Calculated properties

Compound	Symmetry	System	Functional	Remark	Result
BeLiVO₄	I4̄	+2.25% (100) biaxial strain, out-of-plane dimension fixed	optB88-vdW	-	energy relative to the unstrained cell 4.004 meV/atom; mean in-plane stress, positive in tension 3.179 GPa
BaAl₂O₄	Ama2	biaxially strained by +1% in the (001) plane	MACE-MPA-0 (machine-learned potential)	-	energy relative to the unstrained cell 1.706 meV/atom; mean in-plane stress, positive in tension 1.738 GPa
PbCdSn₂Te₄	P2/m	ε_[001] = -2.4%, uniaxial	LDA	-	energy relative to the unstrained cell 2.534 meV/atom; uniaxial stress, positive in tension -1.042 GPa
Al₂NP	Pmc2₁	biaxially strained by -1% in the (010) plane	PBEsol	-	energy relative to the unstrained cell 2.170 meV/atom; mean in-plane stress, positive in tension -2.320 GPa
normal spinel MgAl₂O₄	-	biaxially strained by -2% in the (110) plane	PET-OMAD-S (machine-learned potential)	-	energy relative to the unstrained cell 9.220 meV/atom; mean in-plane stress, positive in tension -7.856 GPa
ordered Sn₀.₂₅Si₀.₇₅	Pmmn	ε_[010] = -3%, uniaxial	PBEsol	-	energy relative to the unstrained cell 8.432 meV/atom; uniaxial stress, positive in tension -3.887 GPa
MgCdZn2S4	P-42m	+1% biaxial strain in the (001) plane	PBEsol+D3(BJ)	-	energy relative to the unstrained cell 0.757 meV/atom; mean in-plane stress, positive in tension 0.649 GPa
zinc blende CdTe	-	ε_[110] = -0.8%, uniaxial	r2SCAN	-	energy relative to the unstrained cell 0.283 meV/atom; uniaxial stress, positive in tension -0.321 GPa
chalcopyrite CdSiAs₂	-	biaxially strained by +2% in the (100) plane	PBEsol	-	energy relative to the unstrained cell 5.307 meV/atom; mean in-plane stress, positive in tension 1.763 GPa
ordered Cd₀.₅Zn₀.₅Se	R3m	biaxially strained by +1% in the (0001) plane	r2SCAN	-	energy relative to the unstrained cell 1.418 meV/atom; mean in-plane stress, positive in tension 0.972 GPa
Pd₅SnSe₂	I4/mmm	biaxially strained by +3% in the (001) plane	r²SCAN+D3(BJ)-ATM	doubtful	energy relative to the unstrained cell 8.897 meV/atom
Na₂LaO₆I	R3̄	biaxially strained by -1% in the (112̄0) plane	r2SCAN	-	energy relative to the unstrained cell 1.577 meV/atom; mean in-plane stress, positive in tension -1.856 GPa